DFT results

## Bi₃Sr₂K₅(100) in #139, 8.6 Å thick film
DFT (PBEsol) results
vacuum work function: 2.5 eV

## ordered Mg₀.₅Cd₀.₅Se₀.₂₅Te₀.₇₅ in #47, neutral antisite Se on the Te sublattice (next to 2 Cd and 4 Mg), 32-site supercell
DFT (PBEsol) results
N(E) within ~0.4 eV of EF: 0.161 states/eV per atom

## germanium selenide, Cu substituting for Ge in a sheet, substituted fraction x = 1/16
DFT (PBEsol) results
vacuum work function: 4.7 eV

## Al₅W(101̄0) in #182, 8.4 Å thick film
revPBE results
N(E) within ~0.2 eV of EF: 0.476 states/eV per atom

## tr6-calcium disilicide(112̄0), 3.9 Å thick film
DFT (PBE) results
specific surface energy: 0.8 J/m2

## c-boron nitride(110), 11.5 Å thick film
DFT-LDA results
ionization potential (IP): 6.9 eV

## Al₂GaBN₄ in #39, neutral antisite B on the Al sublattice (site 1 of 2), 32-atom cell, μi = μi(pure element)
SevenNet-0+D3(BJ) (machine-learned potential) results
E_f: 2.3 eV

## SiGe₅C₆ in #157
GFN1-xTB (tight binding) results
V/N: 13 Å^3/atom

## Ag2CuSn in P21/m, (010) surface, 4.5 Å film
DFT-LDA results
vacuum work function: 4.6 eV

## PdCo₃ in #25
RPBE results
remark: doubtful: it includes the strain energy of another functional's geometry
E_form: 0.2 eV per atom

## CuNiCo₃(010) in #44, 5.3 Å thick film
DFT (PBE) results
N(E) within ~0.2 eV of EF: 1.260 states/eV per atom
near-EF spin polarization: -75.02 %
maximum atom-resolved spin moment: 1.882 μ_B

## CdPbTe₂(112̄0) in #166, 9.0 Å thick film
r2SCAN+rVV10 results
electron affinity: 4.2 eV

## CdGeBrCl₅, two-dimensional crystal
optB88-vdW results
remark: doubtful
electron affinity: 5.2 eV

## AlLiNa₂H₆ in #225, Pb substituting for Li, substituted fraction x = 1/4
LDA (VWN) results
remark: doubtful
total spin moment ms of the cell: 0.166 μ_B
maximum atom-resolved spin moment: 0.014 μ_B

## Al₂Mo in #123, neutral Mo vacancy, (001)-oriented, in-plane biaxial strain of +0.75%, supercell size 48 atoms
r2SCAN meta-GGA results
N(E) within ~0.4 eV of EF: 0.462 states/eV per atom

## 1:2 ordered perovskite barium magnesium niobate, Ti substituting for Nb, 25% Ti-doped
optB88-vdW+U results
calculated E_LUMO − E_HOMO: 0.000 eV

## Be2Zn in C2/c
DFT (PBEsol) results
N(E) within ~0.4 eV of EF: 0.092 states/eV per atom
Drude ħω_p (rms average over x, y and z): 5.265 eV
⟨ρλ⟩ (orientational average): 22.34 10⁻¹⁶ Ω m²
ΔE_mix vs. P63/mmc Be and P63/mmc Zn: 125.2 meV per atom

## ZnTiTe₄ in #10, neutral Ti vacancy, 24-site supercell
DFT (PBEsol) results
mean radial displacement of the defect's first coordination shell (positive outward): 0.241 angstrom
largest displacement of a host atom: 0.620 angstrom

## AlH3 in R-3c, (11-20) surface, 6.6 Å film
DFT (PBEsol) results
separation of the film's two opposite outermost atomic planes: 6.559 angstrom
separation of the closest pair of atoms: 1.603 angstrom

## ordered InP₀.₂As₀.₈ in #8, neutral antisite P on the In sublattice (site 3 of 5), 30-site supercell
HSE06 hybrid DFT results
calculated E_LUMO − E_HOMO: 0.060 eV
total spin moment ms of the cell: 0.000 μ_B
maximum atom-resolved spin moment: 0.000 μ_B

## nickel(111) in #225, 10.2 Å thick film
MEAM (force field) results
specific surface energy: 1.6 J/m2
observed: Ni (Fm-3m): mean surface energy 2.28 J/m² (solid-vapor surface)

## InKS₂ in #122
DFT (PBE) results
electron effective mass m*: 0.33 m₀

## tetragonal Ba122, neutral Ba vacancy, 25-atom cell, μi = μi(pure element)
r2SCAN meta-GGA results
remark: doubtful: it includes the strain energy of another functional's geometry
E_f: 3.1 eV

## SnSSe in #8, two-dimensional crystal, 1 ML
PET-MAD-S 1.6+D3(BJ) (machine-learned potential) results
cleavage energy: 0.3 J/m2

## Ta3Nb3As5P in Cm
PET-OMat-S (machine-learned potential) results
transverse sound velocity vt of the polycrystalline aggregate: 3.106 km/s
Debye temperature from elastic constants: 396.7 K

## Zr2CSn MAX phase in P63/mmc
r2SCAN meta-GGA results
N(E) within ~0.4 eV of EF: 0.364 states/eV per atom

## ordered Mg₀.₁₂₅Cd₀.₁₂₅Zn₀.₇₅O in #8
HSE06@PBE results
calculated energy band gap: 2.5 eV

## VTaO₅(010) in #11, 3.7 Å thick film
r2SCAN meta-GGA results
ionization potential (IP): 7.2 eV

## ordered In₀.₅Ga₀.₅Se in #186, two-dimensional crystal, 3 ML
r2SCAN+rVV10 results
remark: doubtful
electron affinity: 4.2 eV

## titanium oxybromide in #59, two-dimensional crystal, 2 ML
r2SCAN+rVV10 results
N(E) within ~0.2 eV of EF: 0.499 states/eV per atom

## cesium hexafluoroantimonate(112̄0) in #148, 3.8 Å thick film
DFT-LDA results
ionization potential (IP): 9.7 eV

## ordered Si₀.₅Ge₀.₅ in #2, P substituting for Si (next to 1 Ge and 3 Si), substituted fraction x = 1/16
SevenNet-l3i5 (machine-learned potential) results
substitutional energy: 0.2 eV